A Cl atom (bonded to Si, and to Si of the surface; Cl-Si 2.22 Å, Cl-surface Si 2.25 Å; one of 2 alike) of intact adsorbed SiHCl3 on bare β-Si3N4(0001) (coverage 0.67 per nm²) was studied in r2SCAN ΔSCF on r2SCAN+rVV10 geometries (remark: not checked against measurements; the surface is metastable, as it has a lower form; at best metastable, as a reacted form is lower), where its core-level Cl 2p3/2 binding-energy shift (relative to Cl bonded to Si in gaseous SiHCl3) equals 0.01 eV, its initial-state part of the Cl 2p3/2 shift (relative to Cl bonded to Si in gaseous SiHCl3) equals 1.74 eV and its final-state (screening) part of the Cl 2p3/2 shift (relative to Cl bonded to Si in gaseous SiHCl3) equals -1.73 eV. A surface O atom (bonded to 2 Hf, and to Sn of the adsorbate; 0.6 Å below the adsorbate-free surface's top heavy atom) beside the adsorbed product of the step O-H* + O-Sn(NMe2)3* → (O)2Sn(NMe2)2* + HNMe2 (earlier: Sn(NMe2)4 binds at O-H and loses NMe2 as HNMe2) on hydroxylated monoclinic HfO<sub>2</sub>(-111) surface (2.3 terminal OH/nm², 2.3 bridging OH/nm²) (adsorbed at an areal density of 0.76/nm²) was studied in r2SCAN ΔSCF on r2SCAN+rVV10 geometries (remark: its lab check passed, but had no case like this; the product may have lower forms), where its core-level O 1s binding energy (from the vacuum level of the adsorbate-free surface, calibrated to one measured line) equals 535.57 eV, its core-level O 1s binding-energy shift (relative to the substrate's own line) equals 0.37 eV, its initial-state part of the O 1s shift (relative to the substrate's own line) equals 0.36 eV and its final-state (screening) part of the O 1s shift (relative to the substrate's own line) equals 0.01 eV. a two-atom system of uncharged Os and Hg in free space (classical trajectories on the repulsive branch of the lowest potential curve found, at the stated c.m. energy) was studied in scalar-relativistic ωB97M-V (remark: not checked against measurements), where its momentum-transfer cross section (at 100 eV) equals 5.82 Å², its momentum-transfer cross section (at 300 eV) equals 3.83 Å², its momentum-transfer cross section (at 1000 eV) equals 2.29 Å² and its momentum-transfer cross section (at 3000 eV) equals 1.34 Å². Within PBE0-D3(BJ)/SMD//B3LYP-D4, neutral hydrolysis of the Hf–N bond of HfF<sub>3</sub>-NHHf(OH)<sub>3</sub> (a model cluster for the oxidized hafnium nitride surface) in water (hydrolytic cleavage in neat water with 3 additional explicit waters) (remark: this method missed its lab check; the metal has fewer neighbors than in many solids, so may react far more easily than its film; the metal may hold too few waters; ωB97M-V's barriers on metals are below measured ones; forms with a further bridge, which can be much lower, were left out) is found to have a Gibbs energy barrier at 25 °C (largest rise from the reactants or any minimum reached first) of 56.1 kJ/mol and a log10 of the Eyring rate per bond in s⁻¹ (25 °C, in pure water) of 3.0. Within one-shot HSE06 on r2SCAN+rVV10 orbitals and geometries, a free-standing (101) slab of tetragonal (P42/nmc) Hf<sub>0.5</sub>Zr<sub>0.5</sub>O<sub>2</sub> with 3 cation layers (indexing cell 3.6 × 3.6 × 5.2 Å, Hf–Zr alternating-plane order, in-plane strain relaxed, as-cut areas, bare faces) (remark: not checked against measurements; the k-mesh can miss a band edge) is found to have an electron affinity (from the bulk band edge, face with the higher vacuum level) of 2.27 eV and an electron affinity (from the bulk band edge, face with the lower vacuum level) of 2.24 eV. interstitial Ga atom in the vicinity of the a-HfO<sub>2</sub>/a-In<sub>3</sub>GaZn<sub>2</sub>O<sub>8</sub> interface (0.0 Å into the amorphous In3GaZn2O8 from interface 2, bonded to 4 O at charge +3, bonded to 1 Ga + 3 O at charge +1) was studied in HSE06 (remark: one site in one model), where its net spin moment (charge state +3) equals 0.00 μB, its length of the Ga atom's shortest bond, to O (charge state +3) equals 1.820 Å and its intrinsic atomic orbital (IAO) charge of the Ga atom (charge state +3) equals 1.01 e. vacancy-compensated Lu-doped Pca2₁ HfO<sub>2</sub>, Lu on 6.25% of cation sites and vacancies on 1.56% of O sites ((001)-oriented film at +2% biaxial strain, single Hf<sub>30</sub>Lu<sub>2</sub>O<sub>63</sub> special quasirandom structure) was studied in GGA-PBEsol (remark: not checked against measurements), where its mean static permittivity (at fixed strain) equals 24.5, its static permittivity normal to the film (at fixed strain) equals 24.5, its mean optical permittivity equals 5.06, its static permittivity along the long axis a (at fixed strain) equals 21.2, its static permittivity along b (at fixed strain) equals 27.7 and its static permittivity along the polar axis c (at fixed strain) equals 24.5. Within HISS, near-interfacial V_O defect with one F atom added, a-HfO<sub>2</sub> on a-SiO<sub>2</sub> (2.0 angstroms inside the HfO<sub>2</sub> (amorphous) from interface 1) (remark: one site in one model; the defect moves or rebonds away from this site; a lower structure may be missing; not checked against measurements) is found to have a passivation reaction energy (negative if exothermic) exchanging atoms with F2 molecules (Fermi level at mid-gap of amorphous HfO2) of -4.84 eV and a passivation reaction energy (negative if exothermic) from HF, releasing 1/2 H2 (Fermi level at mid-gap of amorphous HfO2) of -1.80 eV.